r2SCAN meta-GGA gives hcp Gd in P6_3/mmc, hexagonal (remark: doubtful) a DOS within ~0.2 eV of EF of 0.614 states/eV per atom and a degree of spin polarisation around EF of 16.90 %.
DFT-LDA gives a (10-10) thin film of Ru (ca. 12 Å thick) a DOS within ~0.2 eV of EF of 1.140 states/eV per atom.